DFT results

HSE run on near-interface N vacancy in Al2O3/Al0.25Ga0.75N(0001), 0.9 Å inside Al0.25Ga0.75N from its N-polar (000-1) interface with Al2O3 (interface 2), bonded to 1 Al and 3 Ga (remark: one site in one model; the defect moves or rebonds away from this site; includes a wider rearrangement of the stack; not converged with the cell's size; this method missed its lab check) finished: energy of the +3/+1 transition level relative to the valence-band edge of Al0.25Ga0.75N = 1.25 eV, depth of the (+3/+1) level below the Al0.25Ga0.75N conduction band minimum = 2.47 eV, (+3/+1) charge transition level above the a-Al2O3 VBM = 2.28 eV, (+3/+1) charge transition level below the CBM of amorphous Al2O3 = 3.16 eV
HSE run on near-interface Ga vacancy, SiO2 on the polar faces of Al0.25Ga0.75N, 5.8 Å from interface 1 toward the Al0.25Ga0.75N bulk, metal-polar (0001) Al0.25Ga0.75N/SiO2 boundary, bonds to 4 N (remark: one site in one model; a metastable level; a broken-symmetry spin state; this method missed its lab check) finished: energy of the +1/0 transition level relative to the valence-band edge of Al0.25Ga0.75N = 0.64 eV, depth of the (+1/0) level below the Al0.25Ga0.75N conduction band minimum = 3.07 eV, (+1/0) charge transition level above the a-SiO2 VBM = 1.54 eV, (+1/0) charge transition level below the CBM of amorphous SiO2 = 5.93 eV
r²SCAN run on near-interface Ga vacancy, Si3N4 on the polar faces of Al0.25Ga0.75N, 5.8 Å from interface 1 toward the Al0.25Ga0.75N bulk, metal-polar (0001) Al0.25Ga0.75N/Si3N4 boundary, bonds to 4 N (remark: one site in one model; the defect moves or rebonds away from this site; the same calculation in HSE06 missed its lab check) finished: energy of the +3/+2 transition level relative to the valence-band edge of Al0.25Ga0.75N = 0.61 eV, energy of the +2/0 transition level relative to the valence-band edge of Al0.25Ga0.75N = 0.37 eV